Relaxed structures from a DFT study of these cases:
- Pt in place of one Zr atom 1.1 Å below the Si-terminated ZrSi2(021) surface; axes c < a < b
- Pt in place of one Zr atom 4.3 Å below the Si-terminated ZrSi2(021) surface; axes c < a < b
- Pt in place of one Zr atom 4.6 Å below the Si-terminated ZrSi2(021) surface; axes c < a < b

They can include metastable forms, forms that only their symmetry keeps from distorting, and reference structures, such as a clean host or a free molecule. Many lattices were held, and may come from another functional. Learned potentials proposed many of the starting structures, and made any amorphous part.

A slab (1 Pt, 32 Si and 15 Zr atoms), relaxed in rev-vdW-DF2 with the first 16 atoms held:
48
Lattice="8.4584 0 0 -1.6152 7.2137 0 0 0 25.7" pbc="T T F"
Si 7.926 1.775 5.5
Si 7.119 5.381 5.5
Si 4.59 1.028 5.852
Si 3.782 4.634 5.852
Zr 1.922 0.43 6.544
Zr 1.115 4.037 6.544
Zr 6.049 3.248 6.8
Zr 5.241 6.855 6.8
Si 3.381 2.651 7.493
Si 2.574 6.258 7.493
Si 0.045 1.904 7.844
Si -0.763 5.511 7.844
Si 6.331 1.417 8.789
Si 5.524 5.024 8.789
Si 2.995 0.67 9.141
Si 2.187 4.277 9.141
Zr 0.328 0.07 9.845
Zr -0.485 3.683 9.847
Zr 4.463 2.893 10.145
Zr 3.648 6.499 10.156
Si 1.8 2.298 10.78
Si 0.995 5.907 10.79
Si 6.89 1.542 11.13
Si 6.077 5.151 11.129
Si 4.75 1.059 12.142
Si 3.931 4.675 12.139
Si 1.415 0.299 12.437
Si 0.597 3.942 12.445
Zr 6.369 3.332 13.127
Zr 5.578 6.923 13.11
Zr 2.871 2.533 13.393
Zr 2.045 6.144 13.486
Si 0.167 1.932 13.908
Si -0.592 5.553 14.108
Si 5.375 1.202 14.502
Si 4.543 4.814 14.497
Si 3.158 0.792 15.463
Si 2.388 4.236 15.469
Si 6.572 7.094 15.745
Si 7.398 3.605 15.766
Pt 0.942 2.082 16.204
Zr 4.799 2.967 16.427
Zr 3.977 6.58 16.437
Zr 0.502 5.798 16.73
Si 7.095 1.569 17.239
Si 6.356 5.234 17.353
Si 2.962 1.168 17.791
Si 2.366 3.831 17.794

A slab (1 Pt, 32 Si and 15 Zr atoms), relaxed in rev-vdW-DF2 with the first 16 atoms held:
48
Lattice="8.4584 0 0 -1.6152 7.2137 0 0 0 25.7" pbc="T T F"
Si 7.926 1.775 5.5
Si 7.119 5.381 5.5
Si 4.59 1.028 5.852
Si 3.782 4.634 5.852
Zr 1.922 0.43 6.544
Zr 1.115 4.037 6.544
Zr 6.049 3.248 6.8
Zr 5.241 6.855 6.8
Si 3.381 2.651 7.493
Si 2.574 6.258 7.493
Si 0.045 1.904 7.844
Si -0.763 5.511 7.844
Si 6.331 1.417 8.789
Si 5.524 5.024 8.789
Si 2.995 0.67 9.141
Si 2.187 4.277 9.141
Zr 0.318 0.078 9.823
Zr -0.476 3.663 9.861
Zr 4.473 2.901 10.115
Zr 3.639 6.517 10.17
Si 1.806 2.285 10.846
Si 0.988 5.905 10.781
Si 6.848 1.52 11.134
Si 6.037 5.148 11.116
Si 4.625 1.197 12.212
Si 3.887 4.561 12.156
Si 1.258 0.096 12.379
Si 0.601 3.869 12.478
Zr 6.379 3.324 13.081
Zr 5.489 6.89 13.12
Zr 2.033 6.145 13.388
Pt 2.229 1.977 13.516
Si -0.663 5.513 14.078
Si -0.061 1.845 14.183
Si 5.442 1.249 14.534
Si 4.538 4.757 14.471
Si 2.363 4.145 15.203
Si 3.221 0.727 15.356
Si 7.394 3.52 15.818
Si 6.588 7.102 15.83
Zr 3.875 6.517 16.409
Zr 4.695 2.937 16.499
Zr 0.48 5.728 16.573
Zr 1.222 2.118 16.658
Si 7.056 1.531 17.318
Si 6.287 5.145 17.317
Si 2.572 4.339 17.603
Si 3.369 0.724 17.688

A slab (1 Pt, 32 Si and 15 Zr atoms), relaxed in rev-vdW-DF2 with the first 16 atoms held:
48
Lattice="8.4584 0 0 -1.6152 7.2137 0 0 0 25.7" pbc="T T F"
Si 7.926 1.775 5.5
Si 7.119 5.381 5.5
Si 4.59 1.028 5.852
Si 3.782 4.634 5.852
Zr 1.922 0.43 6.544
Zr 1.115 4.037 6.544
Zr 6.049 3.248 6.8
Zr 5.241 6.855 6.8
Si 3.381 2.651 7.493
Si 2.574 6.258 7.493
Si 0.045 1.904 7.844
Si -0.763 5.511 7.844
Si 6.331 1.417 8.789
Si 5.524 5.024 8.789
Si 2.995 0.67 9.141
Si 2.187 4.277 9.141
Zr 0.305 0.055 9.813
Zr -0.49 3.694 9.854
Zr 4.464 2.889 10.144
Zr 3.646 6.501 10.194
Si 1.737 2.282 10.608
Si 1.002 5.907 10.796
Si 6.892 1.566 11.141
Si 6.012 5.154 11.149
Si 4.784 1.156 12.235
Si 3.878 4.537 12.236
Si 1.3 0.121 12.37
Si 0.663 3.929 12.472
Pt 2.568 2.086 12.844
Zr 6.473 3.381 13.126
Zr 5.566 6.976 13.161
Zr 2.078 6.203 13.428
Si 0.275 1.972 14.121
Si -0.599 5.593 14.108
Si 4.605 4.844 14.527
Si 5.547 1.354 14.62
Si 3.267 0.944 15.295
Si 2.459 4.325 15.376
Si 8.306 0.028 15.852
Si 7.485 3.647 15.853
Zr 3.952 6.643 16.463
Zr 4.761 3.066 16.568
Zr 0.556 5.904 16.605
Zr 1.313 2.265 16.729
Si 7.168 1.664 17.325
Si 6.374 5.278 17.335
Si 3.47 0.834 17.688
Si 2.645 4.526 17.743

A slab (1 Pt, 32 Si and 15 Zr atoms), relaxed in rev-vdW-DF2 with the first 16 atoms held:
48
Lattice="8.4584 0 0 -1.6152 7.2137 0 0 0 25.7" pbc="T T F"
Si 7.926 1.775 5.5
Si 7.119 5.381 5.5
Si 4.59 1.028 5.852
Si 3.782 4.634 5.852
Zr 1.922 0.43 6.544
Zr 1.115 4.037 6.544
Zr 6.049 3.248 6.8
Zr 5.241 6.855 6.8
Si 3.381 2.651 7.493
Si 2.574 6.258 7.493
Si 0.045 1.904 7.844
Si -0.763 5.511 7.844
Si 6.331 1.417 8.789
Si 5.524 5.024 8.789
Si 2.995 0.67 9.141
Si 2.187 4.277 9.141
Zr -0.481 3.678 9.819
Zr 0.297 0.06 9.851
Zr 4.465 2.891 10.106
Zr 3.643 6.503 10.147
Si 1.789 2.298 10.779
Si 0.967 5.908 10.779
Si 6.875 1.633 11.17
Si 6.097 5.044 11.178
Si 4.793 1.122 12.146
Si 3.961 4.646 12.107
Si 1.4 0.33 12.436
Si 0.547 3.951 12.49
Zr 5.587 6.93 13.103
Zr 2.844 2.556 13.409
Zr 2.105 6.17 13.379
Pt 6.861 3.592 13.946
Si 0.261 1.929 14.129
Si -0.488 5.74 14.181
Si 5.533 1.397 14.431
Si 4.661 4.765 14.428
Si 3.356 0.794 15.393
Si 2.467 4.363 15.394
Si 8.305 0.004 15.797
Si 7.515 3.62 16.269
Zr 4.006 6.615 16.382
Zr 4.769 3.011 16.485
Zr 1.399 2.208 16.701
Zr 0.581 5.884 16.739
Si 7.207 1.519 17.41
Si 6.35 5.377 17.432
Si 3.573 0.834 17.737
Si 2.741 4.449 17.72

A slab (1 Pt, 32 Si and 15 Zr atoms), relaxed in rev-vdW-DF2 with the first 16 atoms held:
48
Lattice="8.4584 0 0 -1.6152 7.2137 0 0 0 25.7" pbc="T T F"
Si 7.926 1.775 5.5
Si 7.119 5.381 5.5
Si 4.59 1.028 5.852
Si 3.782 4.634 5.852
Zr 1.922 0.43 6.544
Zr 1.115 4.037 6.544
Zr 6.049 3.248 6.8
Zr 5.241 6.855 6.8
Si 3.381 2.651 7.493
Si 2.574 6.258 7.493
Si 0.045 1.904 7.844
Si -0.763 5.511 7.844
Si 6.331 1.417 8.789
Si 5.524 5.024 8.789
Si 2.995 0.67 9.141
Si 2.187 4.277 9.141
Zr -0.484 3.669 9.83
Zr 0.292 0.055 9.855
Zr 4.454 2.897 10.118
Zr 3.64 6.502 10.148
Si 1.792 2.277 10.782
Si 0.968 5.899 10.755
Si 6.855 1.568 11.16
Si 6.102 5.06 11.206
Si 4.699 1.081 12.121
Si 3.976 4.661 12.154
Si 1.382 0.277 12.413
Si 0.75 3.955 12.354
Zr 5.522 6.925 13.121
Pt 7.125 3.051 13.157
Zr 2.866 2.531 13.414
Zr 2.027 6.142 13.381
Si -0.677 5.484 14.01
Si 0.371 1.717 14.138
Si 5.389 1.366 14.443
Si 4.593 4.739 14.474
Si 3.192 0.711 15.379
Si 2.377 4.331 15.382
Si 7.391 3.512 15.739
Si 6.537 7.166 15.819
Zr 3.843 6.576 16.391
Zr 4.603 2.94 16.518
Zr 0.395 5.752 16.584
Zr 1.244 2.179 16.673
Si 6.254 5.114 17.201
Si 7.054 1.623 17.272
Si 3.359 0.711 17.712
Si 2.552 4.418 17.725
